Crystal & Symmetry & Case & Theory & Calculated widest DOS gap near the Fermi level E$_{F}$ [eV] & Calculated E$_{LUMO}$ − E$_{HOMO}$ [eV] \\
\hline
K$_{3}$Au$_{3}$As$_{2}$ & R$\bar{3}$m, rhombohedral & neutral K vacancy defect (14-fold site), 32-atom supercell & PBEsol+D3(BJ) & 1.056 & 0.000 \\